DFT results

Compound  Symmetry  System  Theory  Remark  Result
NaCl-type gallium nitride  -  Co_Ga defect, doped with 25% cobalt  PBEsol+DMFT  -  largest lasting magnetic moment of any d shell in the paramagnetic regime 1.617 μB; instantaneous d-shell moment (maximum over sites) 2.028 μB
LaLi3Nb4O12  Im-3, cubic  -  PBEsol+DMFT  -  largest lasting magnetic moment of any d shell in the paramagnetic regime 0.115 μB; instantaneous d-shell moment (maximum over sites) 1.414 μB
AsHgPd5  P4/mmm, tetragonal  -  PBEsol+DMFT  -  largest lasting magnetic moment of any d shell in the paramagnetic regime 0.015 μB; instantaneous d-shell moment (maximum over sites) 0.671 μB
(110)-oriented CrRu4Ti3 surface  P4/mmm, tetragonal  6.4 Å thick layer  PBEsol+DMFT  -  largest lasting magnetic moment of any d shell in the paramagnetic regime 3.718 μB; instantaneous d-shell moment (maximum over sites) 3.929 μB
FeNi3Pt3  R3m, rhombohedral  -  PBEsol+DMFT  -  largest lasting magnetic moment of any d shell in the paramagnetic regime 2.645 μB; instantaneous d-shell moment (maximum over sites) 2.858 μB
CoFe5Ni4  P4/mmm, tetragonal  -  PBEsol+DMFT  -  largest lasting magnetic moment of any d shell in the paramagnetic regime 2.077 μB; instantaneous d-shell moment (maximum over sites) 2.496 μB
Fe2Si2Tb  I4/mmm, tetragonal  V_Tb (q = 0) defect, 25-atom simulation cell  PBEsol+DMFT  not the ground state  largest lasting magnetic moment of any d shell in the paramagnetic regime 0.480 μB; instantaneous d-shell moment (maximum over sites) 1.757 μB
W2MoSiC4  P3m1  -  PBEsol+DMFT  -  largest lasting magnetic moment of any d shell in the paramagnetic regime 0.190 μB; instantaneous d-shell moment (maximum over sites) 1.760 μB
CuMnS4Zr  Imma, orthorhombic  Mn_Zr (q = 0) defect, 28-atom simulation cell  PBEsol+DMFT  -  largest lasting magnetic moment of any d shell in the paramagnetic regime 3.887 μB; instantaneous d-shell moment (maximum over sites) 4.021 μB
(11-20)-oriented CoCu2Ni surface  R-3m, rhombohedral  4.9 Å thick layer  PBEsol+DMFT  -  largest lasting magnetic moment of any d shell in the paramagnetic regime 1.499 μB; instantaneous d-shell moment (maximum over sites) 1.805 μB; mass enhancement factor 3.654
WB2  R-3m  Ti substituting for W, 12.5% Ti  PBEsol+DMFT  -  largest lasting magnetic moment of any d shell in the paramagnetic regime 0.081 μB; instantaneous d-shell moment (maximum over sites) 1.557 μB
Ir5Rh4  I4/mmm, tetragonal  -  PBEsol+DMFT  -  largest lasting magnetic moment of any d shell in the paramagnetic regime 0.082 μB; instantaneous d-shell moment (maximum over sites) 1.288 μB; mass enhancement factor 1.071
A-site-ordered perovskite Cr4Cu3O12Y  -  -  PBEsol+DMFT  -  largest lasting magnetic moment of any d shell in the paramagnetic regime 2.241 μB; instantaneous d-shell moment (maximum over sites) 2.602 μB
TaMoCN  P-3m1  -  PBEsol+DMFT  -  largest lasting magnetic moment of any d shell in the paramagnetic regime 0.112 μB; instantaneous d-shell moment (maximum over sites) 1.729 μB
LiBa2RuO6  Fm-3m  -  PBEsol+DMFT  -  largest lasting magnetic moment of any d shell in the paramagnetic regime 0.454 μB; instantaneous d-shell moment (maximum over sites) 1.745 μB
HfNb3V2N6  P3m1  neutral V vacancy (site 1 of 2), 48-atom cell  PBEsol+DMFT  -  largest lasting magnetic moment of any d shell in the paramagnetic regime 0.424 μB; instantaneous d-shell moment (maximum over sites) 1.756 μB